Computed values

low-density non-crystalline InGaZnO4 (mass density 5.53 g/cm³), Zn atom (bonded to 4 O; 3.30 Å from the defect) at an O vacancy holding two H (charge 0; as two H on metals; the missing O was bonded to 3 In and 1 Ga; nearest metals Ga at 1.9 Å, In at 2.3 Å, In at 2.4 Å, In at 2.8 Å and In at 3.6 Å)
functional: HSE06 on r2SCAN geometries
remark: such values missed their lab check; a learned potential made the glass; includes a lasting rearrangement of the glass
⁶⁷Zn quadrupole coupling C_Q (eQV_zz/h): -21.9 MHz